luzonite-type In0.25Ga0.75As(100) slab by r²SCAN+rVV10 -> surface energy 1.0 J/m²
Hf7O16Y (space group Fm-3m) by r²SCAN0 -> theoretical band gap 0.0 eV
AlGd3O6(110) slab (space group Cmc21) by r²SCAN+rVV10 -> ionization energy 5.1 eV
L10 AlMn(101) slab by the study of adsorption in BEEF-vdW (on RPBE's structures) -> spread of the adsorption energy of COOH over BEEF-vdW's ensemble 0.22 eV, spread of the adsorption energy of COOH less that of HCOO over BEEF-vdW's ensemble 0.23 eV, spread of the adsorption energy of HCOO over BEEF-vdW's ensemble 0.32 eV
La2O7Sn2 (space group P-1) by r2SCAN -> magnetic moment 0.0 μB per atom
Ge2Mn3 (space group R-3m) by r2SCAN -> volume 15 Å³ per atom
O5SiY2 (space group C2/c) by r2SCAN -> density 4.18 g/cm³, energy above competing phases 35 meV/atom, cohesive energy 7.01 eV/atom; vs expt.: O5SiY2 (phase not stated): density 4.44 g/cm³
HfTaRu2 (space group Fm-3m) by r2SCAN (remark: the magnetic order is undecided) -> largest atomic moment 0.20 μB, magnetisation 0.06 T, size of the spin polarisation at Fermi level 41 %, lead of parallel spins over the best other order 0.3 meV per magnetic atom